Calculated properties

[r2SCAN ΔSCF on r2SCAN+rVV10 geometries] bare (010) β-Ga2O3, C atom (in C6H16NSi; bonded to H, N and 2 C; C-N 1.51 Å, C-C 1.52 to 1.53 Å) of reacted SiH3(NiPr2) (split into C6H16NSi (on Ga and O) and H (on Ga)), areal coverage of 0.73 per square nanometer (remark: its lab check passed, but had no case like this; the surface is metastable, as it has a lower form; other products may be lower): C 1s BE (vs. E_vac of the adsorbate-free surface, one-point calibration to experiment) = 291.33 eV
[r2SCAN on HSE06 geometries] θ-Al2O3 (C2/m), Vac_O-Vac_O pair, charge +1, spin 1/2, on the O site with 3 Al at a mean 1.83 Å and the O site with 3 Al at a mean 1.79 Å, about C1 symmetry, nucleus: O with 3 Al at 1.76 to 1.84 Å, 3.47 Å from the atom with the most spin (remark: this charge is never the stable one): nuclear quadrupole coupling constant of ¹⁷O = 4.10 MHz, site spin magnetisation (Voronoi-cell integration) = 0.024 electrons
[ωB97X-D3(BJ)] gaseous WCl5(NiPr2)⁻, doublet, anion of: pentachloro(diisopropylamido)tungsten: energy of zero-point vibrations = 5.565 eV
[DD-r2SCAN] anatase TiO2 (I4_1/amd), Al_Ti, M_tot = 1 μ_B at q = 0, M_tot = 0 μ_B at q = -1 (remark: the same atoms are lower as another defect; such values missed their lab check): photon energy of vertical emission on electron capture at charge 0, if radiative = 1.41 eV
[PBEsol] low-cristobalite SiO2(101) (single-silanol coverage: 4.9 nm⁻²), band of the bend of OH bonded to Al (mixed with the motion of the slab's own bonds; the lower in wavenumber of 2 such; one mode per cell) at the reacting site before the step Al-O-H* + Hf(NMe2)4 → Al-O-Hf(NMe2)3* + HNMe2 (earlier: AlMe3 monomer binds at O-H and loses Me as CH4, then H2O replaces the grafted group's Me with OH, releasing CH4 (twice)), computational cell 1.6 nm² in area (remark: such values missed their lab check in r2SCAN+rVV10; less sure, as it couples to atoms that were held): harmonic frequency = 661 cm^-1
[LAK with a full core hole on r2SCAN geometries] amorphous In-Ga-Zn-O (In:Ga:Zn = 1:3:2), O atom (neighbours Ga at 1.85 Å (which has 4 O), Ga at 1.87 Å (4 O), In at 2.13 Å (5 O)), pristine, quenched model 7, 1 eV broadening, energies calibrated against the measured ZnO peak (remark: such values missed their lab check; a learned potential made the glass): onset energy of the oxygen K-edge NEXAFS spectrum at the 0.25 Mb level = 532.49 eV, normalized first moment of the O K-edge XAS spectrum over 528–548 eV = 538.72 eV, energy position of peak 1 of 5 in the O K-edge X-ray absorption near-edge structure = 534.0 eV, hν at the 2nd of 5 O K-edge absorption maxima = 535.5 eV, position of the 3rd of 5 oxygen K-edge X-ray absorption peaks = 537.7 eV, O K-edge XAS peak position (4th of 5 peaks) = 540.5 eV
[LAK on r2SCAN geometries] amorphous InGaZnO4 of low density (5.24 g/cm³), In atom (bonded to 6 O; to 5 O without the defect; 3.41 Å from the defect) at an O vacancy with one H 2.6 Å away (charge -1; as H on metal; the missing O was bonded to 2 In and 2 Zn; the metals nearest to the vacant site are In at 1.6 Å, In at 2.0 Å, Zn at 2.2 Å, Zn at 2.3 Å and Ga at 3.4 Å) (remark: such values missed their lab check, which had only other elements; a learned potential made the glass; metals trap two of the electrons, and in HSE06 such forms are almost never as stable as charge +1; the sign means little, as η is near 1): ¹¹⁵In C_Q = -245 MHz
[r2SCAN on HSE06 geometries] 4H-SiC (P63mc), Ga on Si's site next to vanadium (V, which isn't a vacancy) on Si's site, 4H polytype, charge -1, spin 1/2, on the hexagonal site of Si and the quasi-cubic site of Si, about Cs symmetry, nucleus: C with 2 Si at 1.84 Å, 1 V at 1.92 Å and 1 Ga at 2.02 Å, 1.92 Å from the atom with the most spin: site spin magnetisation (Voronoi-cell integration) = -0.025 electrons
[r2SCAN on HSE06 geometries] monoclinic ZrO2 (P21/c), Al on Zr's site next to Cl on O's site, charge +1, spin 1/2, on the O site with 3 Zr at a mean 2.09 Å, about C1 symmetry, nucleus: Zr with 7 O at 2.01 to 2.41 Å, 2.17 Å from the atom with the most spin (remark: this charge is never the stable one; the isotropic part is numerically unsure by about 3 MHz; the isotropic part lacks core polarization; in a test radical the isotropic part was over 25% off the all-electron value): a_iso(⁹¹Zr) = 10.9 MHz
[rev-vdW-DF2] bare Ir(111), band of the bend of CH bonded to two C and Ir (the 5th highest in wavenumber of 5 such; 3 modes per cell) at the reacting site after the step RuCp2 → Ru(C5H5)* + C5H5*, 1.0 nm² cell (remark: not checked against measurements; the product may have lower forms): infrared intensity I⊥ (per cell, field perpendicular to the surface plane) = 3.3 km/mol
[DD-RSH-CAM] alpha-quartz GeO2 (P3_121), Sn_Ge (remark: this charge state isn't settled): nearest-neighbour distance dNN of Sn (neighbour: O), charge +2 = 1.87 Å, displacement of Sn from the lattice site in charge state +2 = 0.33 Å
[r2SCAN] amorphous In-Ga-Zn-O (In:Ga:Zn = 10:1:1), In atom (neighbours O at 2.17, 2.20, 2.21, 2.29 and 2.31 Å; H at 1.81 Å; nearest metal In at 3.36 Å; 1.81 Å from the defect) at interstitial H (charge -1; as H on metal; nearest metals In at 1.8 Å, In at 2.6 Å, In at 2.9 Å, In at 3.0 Å and In at 3.1 Å) (remark: not checked against measurements; a learned potential made the glass; the structure isn't a minimum in HSE06; usually not the lowest form at this charge; without the cell's charged background, about 0.2 eV higher per unit of positive charge; with the core hole its sign may differ): initial-state In 1s binding energy relative to the average for indium in the defect-free film = -0.25 eV, initial-state In 1s core-level binding energy shift relative to the same atom in the defect-free structure = -0.44 eV
[r2SCAN+rVV10] (001) facet of monoclinic HfO2 hydroxylated to 7.6 bridging OH sites per nm², band of the antisymmetric Hf-O stretch of O bonded to three Hf (mixed with the skeletal bend at Hf bonded to six O; skeletal bend at Hf bonded to seven O; the higher in wavenumber of 2 such; one mode per cell) at the reacting site before the step O-H* + O-HfCl3* → (O)2HfCl2* + HCl (earlier: HfCl4 binds at O-H and loses Cl as HCl; one surface proton had also moved), computational cell 1.1 nm² in area (remark: such values missed their lab check in r2SCAN+rVV10): harmonic frequency = 639 cm^-1, harmonic frequency with H replaced by D = 651 cm^-1
[G0W0@ωB97X-D3(BJ)//ωB97X-D3(BJ)] gaseous Ru(CO)4(PF3), name: tetracarbonyl(trifluorophosphine)ruthenium (remark: not checked against measurements): ionization energy of occupied level 7, counted from the highest, degenerate levels grouped = 15.8 eV, ionization energy of occupied level 8, counted from the highest, degenerate levels grouped = 16.0 eV, ionization energy of occupied level 9, counted from the highest, degenerate levels grouped = 16.2 eV, ionization energy of occupied level 10, counted from the highest, degenerate levels grouped = 16.4 eV, ionization energy of occupied level 11, counted from the highest, degenerate levels grouped = 16.6 eV, ionization energy of occupied level 12, counted from the highest, degenerate levels grouped = 17.0 eV
[PBE0-D3(BJ)/SMD//B3LYP-D4] Si(CH3)(OH)2–OSiH3 + HF (aqueous Si–O cleavage, low-k organosilicate cluster model), with 4 extra explicit water molecules and 1 M etchant, via an associative route (remark: this method missed its lab check; in ωB97M-V/SMD it lies below a neighboring minimum, so is no barrier from that side): G(TS2) − G(separated reactants) for H transfer at 25 °C = 54.3 kJ mol⁻¹, free energy of the third transition state (Si-O bond breaking) with respect to the isolated reactants at 25 °C = 54.9 kJ mol⁻¹
[r2SCAN] HfO2/GaN(0001) interface with a nearby nitrogen vacancy, 0.9 Å into the GaN from interface 2, the N face, (000-1), of GaN against HfO2, at a site bonded to 3 Ga + 1 Hf, Fermi level at the VBM of GaN, against N2 molecules (remark: one site in one model; the defect moves or rebonds away from this site; includes a wider rearrangement of the stack; not checked against measurements): E_f (q = +3) = -3.34 eV, E_f (q = +2) = -0.90 eV